DFT results

We ran r²SCAN on Mg$_{2}$Ni$_{3}$Ga$_{4}$ (Fmmm, no. 69) and found that its volume is 14.7 Å³ per atom.